Calculated properties

tetragonal ordered BaZr0.25Ti0.75O3 [No. 107]; r2SCAN; electrons per atom (filled shells, O 2p): 5.1; band centre from the valence band top (filled shells, O 2p): -2.05 eV
monoclinic C7H12N4O3S [No. 4]; r2SCAN+rVV10; electrons per atom (filled shells, C 2p): 2.7; band centre from the valence band top (filled shells, C 2p): -5.25 eV; electrons per atom (filled shells, H 1s): 0.5; band centre from the valence band top (filled shells, H 1s): -7.20 eV; electrons per atom (filled shells, O 2p): 4.9; band centre from the valence band top (filled shells, O 2p): -4.21 eV
tetragonal Ga2CuO4 [No. 141]; r2SCAN+U; electrons per atom (filled shells, O 2p): 5.0; band centre from the valence band top (filled shells, O 2p): -2.76 eV
monoclinic PtSe2Cl2 [No. 12]; r2SCAN+rVV10; electrons per atom (filled shells, Pt 5d): 8.3; band centre from the valence band top (filled shells, Pt 5d): -4.04 eV; electrons per atom (filled shells, Se 4p): 4.0; band centre from the valence band top (filled shells, Se 4p): -3.72 eV; electrons per atom (filled shells, Cl 3p): 5.4; band centre from the valence band top (filled shells, Cl 3p): -2.51 eV
Sn2Eu2O7 pyrochlore; r2SCAN; electrons per atom (filled shells, Sn 5p): 0.9; band centre from the valence band top (filled shells, Sn 5p): -3.84 eV; electrons per atom (filled shells, O 2p): 4.9; band centre from the valence band top (filled shells, O 2p): -2.33 eV
rhombohedral TlNaB2Cl8 [No. 148]; r2SCAN+rVV10; electrons per atom (filled shells, Tl 6s): 2.0; band centre from the valence band top (filled shells, Tl 6s): -2.20 eV; electrons per atom (filled shells, Tl 6p): 0.7; electrons per atom (filled shells, B 2p): 2.1; electrons per atom (filled shells, Cl 3p): 5.3; band centre from the valence band top (filled shells, Cl 3p): -1.70 eV
tetragonal TiAg2Cs2S4 [No. 132]; r2SCAN+rVV10; electrons per atom (filled shells, Cs 5p): 6.0; band centre from the valence band top (filled shells, Cs 5p): -8.46 eV; electrons per atom (filled shells, Ag 4d): 9.7; band centre from the valence band top (filled shells, Ag 4d): -3.65 eV; electrons per atom (filled shells, Ti 3d): 2.8; band centre from the valence band top (filled shells, Ti 3d): -2.61 eV
tetragonal GaTiSb [No. 129]; r2SCAN; electrons per atom (filled shells, Ti 3d): 3.0; band centre from the Fermi level (filled shells, Ti 3d): -1.52 eV; electrons per atom (filled shells, Ga 4s): 1.1; band centre from the Fermi level (filled shells, Ga 4s): -6.09 eV; electrons per atom (filled shells, Ga 4p): 2.2; band centre from the Fermi level (filled shells, Ga 4p): -3.27 eV
tetragonal Cu2Pt9Ta [No. 123]; r2SCAN; electrons per atom (filled shells, Ta 5d): 3.8; band centre from the Fermi level (filled shells, Ta 5d): -4.14 eV; electrons per atom (filled shells, Pt 5d): 8.9; band centre from the Fermi level (filled shells, Pt 5d): -3.62 eV; electrons per atom (filled shells, Cu 3d): 9.7; band centre from the Fermi level (filled shells, Cu 3d): -2.16 eV
SrAgAs [P-62m]; r2SCAN; electrons per atom (filled shells, Ag 4d): 9.9; band centre from the Fermi level (filled shells, Ag 4d): -4.74 eV; electrons per atom (filled shells, As 4s): 1.8; band centre from the Fermi level (filled shells, As 4s): -10.62 eV; electrons per atom (filled shells, As 4p): 4.6; band centre from the Fermi level (filled shells, As 4p): -2.31 eV
tetragonal AlTlF4 [No. 140]; r2SCAN; electrons per atom (filled shells, Tl 6s): 1.8; band centre from the valence band top (filled shells, Tl 6s): -1.78 eV; electrons per atom (filled shells, Tl 6p): 0.4; band centre from the valence band top (filled shells, Tl 6p): -3.27 eV; electrons per atom (filled shells, Al 3p): 0.5; band centre from the valence band top (filled shells, Al 3p): -4.78 eV
C12H30N8O6Pt [P-1]; r2SCAN+rVV10; electrons per atom (filled shells, Pt 5d): 8.5; band centre from the valence band top (filled shells, Pt 5d): -1.72 eV; electrons per atom (filled shells, C 2p): 2.5; band centre from the valence band top (filled shells, C 2p): -6.32 eV; electrons per atom (filled shells, O 2p): 4.9; band centre from the valence band top (filled shells, O 2p): -4.63 eV